Computed values

Calculations on GaSe on HfSe2 with r²SCAN+rVV10 yield a binding energy between the layers of 13.0 meV Å⁻², a van der Waals gap of 3.51 Å and an interfacial dipole shift of -0.0715 eV.
Calculations on SnSe2 on GaSe with r²SCAN+rVV10 yield a binding energy between the layers of 12.3 meV Å⁻², a van der Waals gap of 3.60 Å and an interfacial dipole shift of 0.0459 eV.
With r²SCAN+rVV10, we obtain for PbO on WS2 a binding energy between the layers of 13.8 meV Å⁻², a van der Waals gap of 3.58 Å and an interfacial dipole shift of -0.196 eV.
With r²SCAN+rVV10, we obtain for WSeTe on Mo0.75W0.25Te2 a binding energy between the layers of 17.4 meV Å⁻², a van der Waals gap of 3.92 Å and an interfacial dipole shift of -0.0570 eV.
With r²SCAN+rVV10, we obtain for the W0.5Mo0.5Se2/WTeSe vdW heterojunction a binding energy between the layers of 17.5 meV Å⁻², a van der Waals gap of 3.54 Å and an interfacial dipole shift of -0.00535 eV.
With r²SCAN+rVV10, we obtain for the WTeSe/MoSTe vdW heterojunction a binding energy between the layers of 17.9 meV Å⁻², a van der Waals gap of 3.75 Å and an interfacial dipole shift of 0.0902 eV.
Calculations on the MgI2/ZrNCl vdW heterojunction with r²SCAN+rVV10 yield a binding energy between the layers of 10.2 meV Å⁻², a van der Waals gap of 3.53 Å and an interfacial dipole shift of 0.0314 eV.
Calculations on HfSe3 on MoSi2N4 with r²SCAN+rVV10 yield a binding energy between the layers of 18.4 meV Å⁻², a van der Waals gap of 3.41 Å and an interfacial dipole shift of 0.0768 eV.
Calculations on the HfSSe/W0.5Mo0.5Se2 vdW heterojunction with r²SCAN+rVV10 yield a binding energy between the layers of 15.7 meV Å⁻², a van der Waals gap of 3.53 Å and an interfacial dipole shift of 0.0575 eV.
Calculations on the PtS2/PtSe2 vdW heterojunction with r²SCAN+rVV10 yield a binding energy between the layers of 14.9 meV Å⁻², a van der Waals gap of 3.36 Å and an interfacial dipole shift of 0.0588 eV.
With r²SCAN+rVV10, we obtain for the CdI2/PtTeS vdW heterojunction a binding energy between the layers of 11.8 meV Å⁻², a van der Waals gap of 3.52 Å and an interfacial dipole shift of -0.213 eV.
With r²SCAN+rVV10, we obtain for MoSeS on MoTe2 a binding energy between the layers of 17.4 meV Å⁻², a van der Waals gap of 3.62 Å and an interfacial dipole shift of 0.127 eV.
Calculations on the LaOBr/PdSe2 vdW heterojunction with r²SCAN+rVV10 yield a binding energy between the layers of 11.2 meV Å⁻², a van der Waals gap of 3.33 Å and an interfacial dipole shift of -0.108 eV.
Calculations on the GaSe/In2Se3-tet vdW heterojunction with r²SCAN+rVV10 yield a binding energy between the layers of 11.9 meV Å⁻², a van der Waals gap of 3.50 Å and an interfacial dipole shift of -0.0290 eV.
Calculations on the YOI/CdPSe3 vdW heterojunction with r²SCAN+rVV10 yield a binding energy between the layers of 11.2 meV Å⁻², a van der Waals gap of 3.70 Å and an interfacial dipole shift of -0.0388 eV.
Calculations on MgI2 on ZrSSe with r²SCAN+rVV10 yield a binding energy between the layers of 11.0 meV Å⁻², a van der Waals gap of 3.69 Å and an interfacial dipole shift of -0.122 eV.